{"formula": "AlB5N6", "sg": "R3", "case": "at 2 GPa", "xc": "CHGNet 0.3.0 (machine-learned potential)", "cell volume per atom [Å³/atom]": 6.6}
{"formula": "rhombohedral ZrCrCN", "sg": "#160", "case": "(0001) biaxial strain, ε_∥ = -1.5%, ε_⊥ = 0", "xc": "r2SCAN+rVV10", "remark": "not the ground state", "net magnetic moment μ [Bohr magnetons per atom]": 0.67}